{"formula": "CrWCl6", "sg": "#51", "xc": "r2SCAN+U+rVV10", "magnetic moment [Bohr magnetons per atom]": 0.00}
{"formula": "YScCu4Si4", "sg": "#123", "xc": "DFT (PBE)", "magnetic moment [Bohr magnetons per atom]": 0.00}